r2SCAN meta-GGA gives GeMoO4 (P2_1/c) a largest atomic moment of 0.40 μB, a magnetisation of 0.00 T and a lead of parallel spins over the best other order of -17 meV per magnetic atom. r2SCAN meta-GGA predicts that GeNiV6 (Pm-3) has a largest atomic moment of 0.41 μB, a magnetisation of 0.35 T, a size of the spin polarisation at Fermi level of 24 % and a lead of parallel spins over the best other order of 9 meV per magnetic atom.